LAK on r²SCAN geometries run on am-InGaZnO₄, O atom (neighbours In at 2.08 Å (which has 5 O), In at 2.08 Å (5 O), In at 2.18 Å (5 O); 2.66 Å from the defect) at an O vacancy (charge +1; the missing O was bonded to 2 In and 2 Zn; nearest metals Zn at 1.9 Å, In at 2.1 Å, In at 2.4 Å, Ga at 3.0 Å and Zn at 3.4 Å) (remark: a learned potential made the glass; it may ionize in a larger cell; this form is never the stable one in HSE06) finished: s-channel spin population in the atom's projector augmented-wave sphere = 0.005 electrons, on-site p spin magnetisation within the PAW radius = 0.041 electrons